DFT results

r2SCAN+rVV10 run on amorphous Si3N4 with 4.3 NH2 and 4.3 NH per nm², HfCl4 adsorbed on a full inhibitor layer of (3-aminopropyl)triethoxysilane (bound by APTES → SiC9H22NO3* + H*; 1.7 per nm²), less one molecule per cell,, 1.16 nm² cell (remark: one patch of a glass that a learned potential made; the slab has a lower form) finished: shortest distance from the molecule's Hf to the surface's N = 2.43 Å, shortest distance from the molecule's Hf to an inhibitor's N = 2.43 Å, height of the precursor's Hf above the undisturbed layer's top heavy atom = -5.0 Å, net Bader charge of the adsorbed molecule = -0.22 e
r2SCAN+rVV10 run on hydroxylated monoclinic HfO2(-111) surface with 2.3 terminal and 2.3 bridging OH groups per nm², reaction MoO2Cl2 → MoO2Cl* + Cl* at a full inhibitor layer of butanethiol (bound by BuSH + OH* → C4H9S* + H2O; 3.8 per nm²), slab cell with a surface area of 1.31 nm² (remark: not checked against measurements; the top may be a constrained point on the way into the layer; the top of the way in, as none of the reaction's own was located) finished: transition-state energy (relative to the separated reactants) = -0.39 eV
transition-state theory on HSE06-D3(BJ)//r2SCAN+rVV10 run on Si(100)-(2×1), with one H on each dimer atom, H2O adsorbed on a full inhibitor layer of butylphosphonic acid (bound by BuPO3H2 + H* → PC4H10O3* + H2; 5.1 per nm²), 1.18 nm² cell, gas at 10 Pa (remark: r2SCAN+rVV10 missed its lab check on layers' densities and losses) finished: log10 of the equilibrium fractional coverage by the intact molecule, ignoring reactions (250 °C) = -9.2
r2SCAN+rVV10 run on clean Mo(110), reaction Si(OH)(OtBu)3 → Si(OtBu)3* + OH* (Si(OH)(OtBu)3 = tris(tert-butoxy)(hydroxy)silane) at a full inhibitor layer of (dimethylamino)trimethylsilane (bound by SiMe3(NMe2) → SiC5H14N* + ½ H2; 2.0 per nm²), slab cell with a surface area of 1.54 nm² (remark: not checked against measurements; from a constrained structure, not a true saddle; the inhibitors move aside, over an unknown barrier) finished: transition-state energy (relative to the separated reactants) = 1.12 eV, activation barrier (from the adsorbed state) = 1.87 eV, shift of the transition-state energy by the inhibitor (inhibited less uninhibited surface, each at its best site) = 3.02 eV